Calculations on a free-standing (111) film of 6 cation layers cut from polar orthorhombic (Pca21) HfO2 (polar axis c, with 1 × (OH⁻ added on the positive face and H⁺ added on the negative face), doped with 2 Y for Hf and 1 O vacancy per 45 Å² cell, dopants in the outermost cation layer at the polarization's negative face) with PBEsol on r²SCAN+rVV10 geometries (remark: not checked against measurements; includes a lasting rearrangement of the host) yield a solution energy (taking up bixbyite Y2O3 and giving off monoclinic HfO2) of -0.453 eV per Y. Calculations on a free-standing (111) film of 6 cation layers cut from polar orthorhombic (Pca21) ZrO2 (polar axis c, 1×2 cell, with 2 × (OH⁻ added on the positive face and H⁺ added on the negative face), doped with 2 Y for Zr and 1 O vacancy per 92 Å² cell, dopants in the outermost cation layer at the polarization's negative face) with r²SCAN+rVV10 (remark: not checked against measurements; includes a lasting rearrangement of the host) yield a solution energy (taking up bixbyite Y2O3 and giving off monoclinic ZrO2) of -0.617 eV per Y. With one-shot HSE06 on r²SCAN+rVV10 orbitals and geometries, we obtain for a slab model of the monoclinic Hf₀.₅Zr₀.₅O₂ (111) surface (P21/c, free-standing, 6 cation layers) (Hf/Zr alternating planes, bare surfaces, 2 Y_Hf and 1 V_O per 49 Å² cell, dopants in the central layers) (remark: not checked against measurements) a solution energy (taking up bixbyite Y2O3 and giving off monoclinic HfO2) of 0.659 eV per Y.